Ba2CaCuGa2F14 (space group C2/c) / r²SCAN (remark: without LO-TO splitting) / ω_max(Γ): 562 cm-1
Cs2NaTiF6 (space group C2/m) / r2SCAN+U (remark: has imaginary modes; without LO-TO splitting) / ω_max(Γ): 538 cm-1